First-principles data

With HLE16, we obtain for neutral Cu in an interstitial position (Cu_i) in B2F8V (space group C2/m) (cell size N_atoms = 33) a cell spin magnetic moment of 10 Bohr magnetons and a largest local magnetic moment (spin contribution) of 3.316 Bohr magnetons.

With r2SCAN+SOC, we obtain for Mg on the Li site (Mg_Li) in GeLi2O5V (space group P4/nmm) (25% Mg-doped) a cell spin magnetic moment of 2.999 Bohr magnetons, a largest local magnetic moment (spin contribution) of 1.444 Bohr magnetons and a largest absolute orbital contribution to an atom's magnetic moment of 0.025 Bohr magnetons.

Calculations on Ta on the Zr site (Ta_Zr) in BaO3Zr (space group I4/mcm) (1 out of 8) with DFT (LDA) (remark: doubtful) yield a cell spin magnetic moment of 0.000 Bohr magnetons and a largest local magnetic moment (spin contribution) of 0.000 Bohr magnetons.

With DFT (LDA), we obtain for Hf substituting for Y in KYSiS4 (space group P21) (1 in 4) a cell spin magnetic moment of 0.995 Bohr magnetons and a largest local magnetic moment (spin contribution) of 0.428 Bohr magnetons.